DFT results

According to BLYP, HfTiRh6In4 (No. 38) (remark: doubtful: it includes the strain energy of another functional's geometry) has a TiRh3In2–HfRh3In2 mixing energy (Cmmm endmembers as reference) of 4.096 meV per atom.